Calculated properties

At the ωB97M-V//ωB97X-D3(BJ) level, gaseous CoI⁻ (quartet, anion of: cobalt monoiodide) (remark: the doublet is spin-contaminated, so the true gap may differ much; a ground state's spin is unsure) shows an electronic energy of the doublet relative to the quartet of 0.27 eV.
According to r2SCAN-D4//ωB97X-D3(BJ), gaseous TiCl (name: titanium monochloride) (remark: the doublet is spin-contaminated, so the true gap may differ much) has an electronic energy of the doublet relative to the quartet of 0.57 eV.
At the B2GP-PLYP-D3(BJ)//ωB97X-D3(BJ) level, gaseous ZrCp (name: (cyclopentadienyl)zirconium) (remark: the doublet is spin-contaminated, so the true gap may differ much; a ground state's spin is unsure) shows an electronic energy of the doublet relative to the quartet of 0.08 eV.
At the B2GP-PLYP-D3(BJ)//ωB97X-D3(BJ) level, gaseous Rh(Me-amd)⁻ (quartet, anion of: (N,N'-dimethylacetamidinato)rhodium) (remark: the doublet is spin-contaminated, so the true gap may differ much; a ground state's spin is unsure) shows an electronic energy of the doublet relative to the quartet of 0.12 eV.
At the ωB97M-V//ωB97X-D3(BJ) level, gaseous TaH2F⁻ (quartet, anion of: fluorodihydridotantalum) (remark: the doublet is spin-contaminated, so the true gap may differ much; a ground state's spin is unsure) shows an electronic energy of the doublet relative to the quartet of 0.10 eV.
At the ωB97M-V//ωB97X-D3(BJ) level, gaseous Nb(NtBu)Br⁻ (quartet, anion of: bromo(tert-butylimido)niobium) (remark: the doublet is spin-contaminated, so the true gap may differ much) shows an electronic energy of the doublet relative to the quartet of 0.16 eV.
According to PBE0-D3(BJ)//ωB97X-D3(BJ), gaseous IrMeCl2⁺ (quartet, cation of: dichloro(methyl)iridium) (remark: a ground state's spin is unsure) has an electronic energy of the doublet relative to the quartet of 0.07 eV.
At the B2GP-PLYP-D3(BJ)//ωB97X-D3(BJ) level, gaseous TiCpBr⁻ (quartet, anion of: bromo(cyclopentadienyl)titanium) (remark: the doublet is spin-contaminated, so the true gap may differ much; a ground state's spin is unsure) shows an electronic energy of the doublet relative to the quartet of 0.54 eV.